Simulation summary

Task: estimate the optB88-vdW//rev-vdW-DF2 result for the reaction HCOOH* → HCO* + OH* on Ru(10-15) precovered with 0.6 cymene per nm² (1.69 nm² cell, cymene: p-cymene) (remark: the same calculation in rev-vdW-DF2 missed its lab check on clean surfaces' barriers; an adsorbed state may be short-lived; the search may have missed a lower arrangement of the layer).
Answer: forward activation barrier from the adsorbed reactant 0.39 eV

Task: estimate the RPBE//rev-vdW-DF2 result for the reaction BH3* → BH2* + H* on Mo(110) precovered with 10.7 O per nm² (1.12 nm² cell) (remark: the layer has a lower arrangement that the search missed; the barrier may be far too high, as the path may not begin at the reactant's lowest pose; the layer rearranges into a higher form than its reference, and a lower one may exist; the barrier may be too low, as DFT didn't follow the whole path).
Answer: forward activation barrier from the adsorbed reactant 0.98 eV and change in apparent activation energy relative to the clean surface, both measured from the gas phase 1.60 eV

Q: What does rev-vdW-DF2 give for the elementary step CH3CH2CH2CH2* + * → CH3CH2CH2CH* + H* on Rh(211) (remark: this method missed its lab check)?
A: The forward activation barrier from the adsorbed reactant is 0.32 eV.